We ran DD-r2SCANH on a neutral Lu interstitial in LuF3 in Pm-3m (32-atom cell) and found that its calculated largest energy gap near the Fermi level is 6.916 eV, its calculated HOMO-LUMO gap is 3.701 eV and its total spin moment per cell is 1 μB.
When a neutral vacancy on the Al sublattice in Al2S2Se in I4_1md (40-atom cell) is calculated with DFT (r2SCAN), the calculated HOMO-LUMO gap is 0.788 eV.
We ran HISS+SOC on a two-dimensional (2D) nanosheet of GaTaOCl4 in C2 (1 layer) and found that its valence band maximum below the vacuum level is 7.87 eV.
When the (11-20) surface of TiZnGa in P-6m2 (4.2 Å film) is calculated with DFT (PBEsol), the work function Φ is 4.68 eV.
When the (0 1 0) facet of HfBa2OS3 in Immm (10.0 Å film) is calculated with hybrid DFT (HSE06), the conduction band minimum below the vacuum level is 2.20 eV.
When a neutral vacancy on the Ta sublattice (site 3 of 3) in Ta3HfN6 in P2_1/m (40-atom cell, from the pure elements) is calculated with r2SCAN+SOC (remark: doubtful: it includes the strain energy of another functional's geometry), the energy of formation is 6.64 eV.
When the (1 1 0) facet of AlMo4Nb5 in P4/mmm (9.1 Å film) is calculated with DFT (r2SCAN), the work function Φ is 4.60 eV.
When a neutral vacancy on the Ge sublattice in Co3Fe2Ge in P-3m1 (36-atom cell, from the pure elements) is calculated with SevenNet-l3i5 (machine-learned potential), the energy of formation is 2.23 eV.
We ran DFT (r2SCAN) on In substituting for Mg in Mg4YPt2 in P42/mnm (1 in 32) and found that its electronic density of states near the Fermi level (within about 0.4 eV) is 0.490 states/eV per atom.
When Bi2La2O4TeSe in Pm is calculated with SevenNet-0 (machine-learned potential), the G_VRH is 16.35 GPa, the VRH-averaged elastic modulus E is 44.85 GPa, the maximum zone-centre phonon frequency ω_max of the modelled cell is 394.8 1/cm, the enthalpy of mixing ΔH_mix from the P21/m end members LaBiO2Se and LaBiO2Te is 10.18 meV/atom, the ν_VRH is 0.371 and the polycrystalline longitudinal sound velocity is 3.327 km s⁻¹.
We ran hybrid DFT (HSE06) on the (1 0 0) facet of Mo2Ta5 in I4/mmm (8.1 Å film) and found that its electronic density of states near the Fermi level (within about 0.2 eV) is 0.627 states/eV per atom.
When a substitutional Fe impurity at the Ge site in alpha-GeTe in R3m (6.25% Fe) is calculated with DFT (r2SCAN), the unit cell dimension a is 4.178 Å, the unit-cell parameter c is 10.98 Å, the average nearest-neighbor distance at the 6-coordinate dopant site is 2.953 Å and the relative change in volume per atom is -1.268 %.
When a neutral vacancy on the Mo sublattice (4-fold site) in VMo3S4Te4 in Imm2 (24-atom cell) is calculated with r2SCAN+rVV10, the mean outward displacement of first-shell atoms from the defect site is -0.064 Å and the displacement d_max of the most displaced host atom is 0.713 Å.
We ran DFT (LDA) on a substitutional Hg impurity at the Au site in AuPd in R-3m (1 in 16) and found that its electronic density of states near the Fermi level (within about 0.4 eV) is 0.683 states/eV per atom.
When Li substituting for Ti in ramsdellite TiO2 in Pnma (1 in 8) is calculated with r2SCAN+rVV10, the total spin moment per cell is 3 μB and the maximum local spin moment is 1.014 μB.
When a substitutional Ir impurity at the Pt site in L12 Pt3V (1 in 24) is calculated with optPBE-vdW (remark: doubtful: it includes the strain energy of another functional's geometry), the ΔE_sub is 0.12 eV.